DFT results

Calculations on double perovskite MoCaBa2O6 ((001)-plane biaxial strain: -3%) with PBE yield a strain energy of 23.66 meV per atom and a ⟨σ_∥⟩ (tension positive) of -8.663 GPa. Calculations on GeSiO4 (space group Cmmm) ((001)-plane biaxial strain: +2%) with PBEsol yield a strain energy of 8.390 meV per atom and a ⟨σ_∥⟩ (tension positive) of 7.809 GPa. Calculations on Al2RbKGe2O8 (space group P3) ((0001)-plane biaxial strain: +2%) with PBEsol yield a strain energy of 3.575 meV per atom and a ⟨σ_∥⟩ (tension positive) of 1.977 GPa. With PET-MAD-S 1.6 (machine-learned potential), we obtain for Al3Ga3N4As2 (space group Pmm2) (uniaxial strain ε = +2% along [010]) a strain energy of 2.623 meV per atom and an axial stress under uniaxial loading (tensile positive) of 3.041 GPa. Calculations on Hf4ScN5 (space group I4/m) (uniaxial strain ε = -3% along [110]) with SevenNet-l3i5 (machine-learned potential) yield a strain energy of 10.86 meV per atom and an axial stress under uniaxial loading (tensile positive) of -10.06 GPa. With PBEsol, we obtain for In2GeSiO7 (space group Cm) (-0.75% uniaxial strain along [100]) a strain energy of 0.270 meV per atom and an axial stress under uniaxial loading (tensile positive) of -0.748 GPa. With LDA, we obtain for a freestanding sheet of InB2N3 (uniaxial ΔL/L_0 = +0.75% along the in-plane direction orthogonal to a shortest lattice vector) a strain energy of 1.026 meV per atom and a 2D uniaxial stress σ (positive in tension) of 1.289 N/m. Calculations on orthorhombic tridymite (SiO2) (space group C222_1) (uniaxial strain ε = +2.4% along [100]) with Tersoff (force field) yield a strain energy of 2.042 meV per atom and an axial stress under uniaxial loading (tensile positive) of 1.753 GPa. Calculations on 3C-SiC (space group F-43m) (+2% biaxial strain in the (111) plane) with GFN1-xTB (tight binding) yield a strain energy of 13.36 meV per atom and a ⟨σ_∥⟩ (tension positive) of 9.193 GPa. With PBEsol, we obtain for Ti3Sr2BaO9 (space group P4/mmm) ((001)-plane biaxial strain: -0.8%) a strain energy of 2.003 meV per atom and a ⟨σ_∥⟩ (tension positive) of -3.193 GPa. Calculations on TaWN2 (space group Pmm2) (+1.5% biaxial strain in the (100) plane) with PET-OMat-S (machine-learned potential) yield a strain energy of 10.51 meV per atom and a ⟨σ_∥⟩ (tension positive) of 10.16 GPa. With PET-OMAD-S (machine-learned potential), we obtain for gamma-AlLiO2 ((001)-plane biaxial strain: +1%) a strain energy of 0.998 meV per atom and a ⟨σ_∥⟩ (tension positive) of 1.512 GPa.